First-principles data

formula, symmetry, system, theory, ⁶⁹Ga nuclear quadrupole coupling eQV_zz/h [MHz], Voronoi spin population of the atom [electrons]
wurtzite GaN, P63mc, "Sn on Ga's site next to interstitial F, charge +1, spin 1/2, about C1 symmetry, nucleus: Ga with 4 N at 1.94 to 1.95 Å, 1.95 Å from the atom with the most spin", DD-PBE0 on HSE06 geometries, 16.5, -0.006